formula	symmetry	case	functional	result
In3AlAs4	P-43m	P on In's site, an ordered alloy	r2SCAN+rVV10	r$_{min}$(P–As), charge state q = +1 2.44 Å; Δr(P) from the lattice site, q = +1 0.01 Å; r$_{min}$(P–As), charge state q = 0 2.53 Å; Δr(P) from the lattice site, q = 0 0.01 Å
zinc-blende AlAs	F-43m	P on Al's site	HSE06	r$_{min}$(P–As), charge state q = +2 2.39 Å; Δr(P) from the lattice site, q = +2 0.02 Å; r$_{min}$(P–As), charge state q = +1 2.41 Å; Δr(P) from the lattice site, q = +1 0.03 Å; r$_{min}$(P–As), charge state q = 0 2.43 Å; Δr(P) from the lattice site, q = 0 0.13 Å